DFT results

Formula & Space group & System & Theory & Remark & Result \\
\hline
WRe$_2$Ni$_9$ & P6$_3$/mmc & - & r²SCAN & - & modulus of rigidity (G) 101 GPa; Young modulus 268 GPa \\
BiTi2O4 & C2/c & - & r²SCAN & - & D$_{calc}$ 5.39 g/cm3; energy relative to competing phases 86 meV per atom; atomisation energy per atom 6.05 eV atom⁻¹; total density of states (TDOS) at E$_F$ 0.17 per eV per atom \\
ThCo2P2 & P4/nmm & - & r²SCAN & the magnetic order is undecided & net magnetic moment μ 0.00 Bohr magnetons per atom \\
Mg$_4$ZnGa$_{10}$Sn$_5$N$_{20}$H & P1 & no spin & r²SCAN & - & cell volume per atom 12.5 Å³ per atom \\
LaTa3Se6 & P63/mcm & - & r²SCAN+rVV10 & - & D$_{calc}$ 8.25 g/cm3; energy relative to competing phases 0 meV per atom; atomisation energy per atom 5.79 eV atom⁻¹ \\
La$_2$PS(10-14) slab & R-3m & - & r²SCAN & - & work function Φ 2.47 eV \\
Zn$_2$TiO$_4$ & I-42d & - & r²SCAN+rVV10 & - & energy of the next band above the CBM at the same k-point, relative to the CBM 0.73 eV; minimum splitting between the top two valence bands near the VBM 0.00 eV; hole effective mass in the lightest direction 2.88 m0; hole effective mass in the heaviest direction 5.50 m0; energy separation between the VBM and the opposite-spin valence band edge 0.00 eV; energy separation between the highest and second-highest valence bands at the VBM k-point 0.15 eV \\
Y$_{12}$AgNb$_3$O$_{28}$ & P2 & - & HSE & - & calculated E$_g$^SOC 1.78 eV; D$_{calc}$ 5.46 g/cm3; energy relative to competing phases 65 meV per atom \\
Rb$_2$SeS$_4$ & C2 & - & r²SCAN+rVV10 & - & cell volume per atom 33.1 Å³ per atom \\
Ba$_4$As$_2$Se & I-42d & - & r²SCAN & - & ΔH$_f$ -1.67 eV atom⁻¹ \\
NaTi$_6$O$_{12}$ & C2/m & - & r²SCAN & - & compression modulus 155 GPa \\
Zr$_6$Zn$_7$Al$_{13}$(001) slab & Cmmm & - & r²SCAN & - & surface formation energy 1.71 J/m2 \\